Simulation summary

With r²SCAN, we obtain for GaRh₂ [I4/mmm] a Rh 4d orbital occupancy per atom of 8.3, a normalized first moment of the occupied Rh 4d projected density of states about E_F of -2.52 eV, a Ga 4s orbital occupancy per atom of 1.0, a normalized first moment of the occupied Ga 4s projected density of states about E_F of -7.67 eV, a Ga 4p orbital occupancy per atom of 2.1 and a normalized first moment of the occupied Ga 4p projected density of states about E_F of -4.34 eV.
With r²SCAN+U+rVV10, we obtain for Cr3SeI7 [P3m1] a Cr 3d orbital occupancy per atom of 4.7, a centre of gravity of the occupied Cr 3d states with respect to the top of the valence band of -2.51 eV, a Se 4p orbital occupancy per atom of 4.5, a centre of gravity of the occupied Se 4p states with respect to the top of the valence band of -2.28 eV, an I 5p orbital occupancy per atom of 5.3 and a centre of gravity of the occupied I 5p states with respect to the top of the valence band of -2.27 eV.
Calculations on K-phase NO₂SiY [C2/c] with r²SCAN yield an Y 4d orbital occupancy per atom of 1.1, a centre of gravity of the occupied Y 4d states with respect to the top of the valence band of -2.81 eV, a Si 3p orbital occupancy per atom of 1.0, a centre of gravity of the occupied Si 3p states with respect to the top of the valence band of -4.15 eV, an O 2p orbital occupancy per atom of 5.0 and a centre of gravity of the occupied O 2p states with respect to the top of the valence band of -2.87 eV.
Calculations on AgSe₇SnY₃ [P6₃] with r²SCAN yield a Se 4p orbital occupancy per atom of 4.7 and a centre of gravity of the occupied Se 4p states with respect to the top of the valence band of -2.29 eV.
Calculations on Mg₂PbRb₄Sn [Amm2] with r²SCAN yield a Rb 4p orbital occupancy per atom of 6.0, a centre of gravity of the occupied Rb 4p states with respect to the top of the valence band of -12.58 eV, a Pb 6s orbital occupancy per atom of 1.8, a centre of gravity of the occupied Pb 6s states with respect to the top of the valence band of -7.91 eV, a Pb 6p orbital occupancy per atom of 4.0 and a centre of gravity of the occupied Pb 6p states with respect to the top of the valence band of -0.79 eV.
With r²SCAN+rVV10, we obtain for C₁₅H₁₇N₃O₃S [P1̄] a N 2p orbital occupancy per atom of 3.5, a centre of gravity of the occupied N 2p states with respect to the top of the valence band of -5.77 eV, a S 3p orbital occupancy per atom of 4.4 and a centre of gravity of the occupied S 3p states with respect to the top of the valence band of -1.61 eV.
Calculations on Au₅Bi [Cmmm] with r²SCAN yield an Au 5d orbital occupancy per atom of 9.7, a normalized first moment of the occupied Au 5d projected density of states about E_F of -4.31 eV, a Bi 6s orbital occupancy per atom of 2.0, a normalized first moment of the occupied Bi 6s projected density of states about E_F of -11.02 eV, a Bi 6p orbital occupancy per atom of 3.3 and a normalized first moment of the occupied Bi 6p projected density of states about E_F of -4.17 eV.
Calculations on Ba2Au3ZnIn4 [P-4m2] with r²SCAN yield a Ba 5p orbital occupancy per atom of 6.0, a normalized first moment of the occupied Ba 5p projected density of states about E_F of -13.71 eV, an Au 5d orbital occupancy per atom of 9.7, a normalized first moment of the occupied Au 5d projected density of states about E_F of -4.69 eV, a Zn 3d orbital occupancy per atom of 10 and a normalized first moment of the occupied Zn 3d projected density of states about E_F of -7.38 eV.
Calculations on rubidium zirconate [Cmcm] with r²SCAN yield a Rb 4p orbital occupancy per atom of 6.0, a centre of gravity of the occupied Rb 4p states with respect to the top of the valence band of -9.64 eV, a Zr 4d orbital occupancy per atom of 2.0, a centre of gravity of the occupied Zr 4d states with respect to the top of the valence band of -2.03 eV, an O 2p orbital occupancy per atom of 5.1 and a centre of gravity of the occupied O 2p states with respect to the top of the valence band of -1.19 eV.
With r²SCAN, we obtain for Ag₁₄AuSn [Amm2] an Ag 4d orbital occupancy per atom of 9.9, a normalized first moment of the occupied Ag 4d projected density of states about E_F of -4.82 eV, an Au 5d orbital occupancy per atom of 9.8, a normalized first moment of the occupied Au 5d projected density of states about E_F of -4.60 eV, a Sn 5s orbital occupancy per atom of 1.6 and a normalized first moment of the occupied Sn 5s projected density of states about E_F of -7.66 eV.
With r²SCAN, we obtain for Y2Fe2Si2C [C2/m] an Y 4d orbital occupancy per atom of 2.1, a Fe 3d orbital occupancy per atom of 6.9, a normalized first moment of the occupied Fe 3d projected density of states about E_F of -2.39 eV, a Si 3p orbital occupancy per atom of 3.0, a normalized first moment of the occupied Si 3p projected density of states about E_F of -3.15 eV and a C 2p orbital occupancy per atom of 3.3.
With r²SCAN+rVV10, we obtain for C₄H₈AgBF₄S₂ [P1̄] a H 1s orbital occupancy per atom of 0.7, a centre of gravity of the occupied H 1s states with respect to the top of the valence band of -6.08 eV, a S 3p orbital occupancy per atom of 3.9, a centre of gravity of the occupied S 3p states with respect to the top of the valence band of -3.85 eV, a F 2p orbital occupancy per atom of 5.6 and a centre of gravity of the occupied F 2p states with respect to the top of the valence band of -4.91 eV.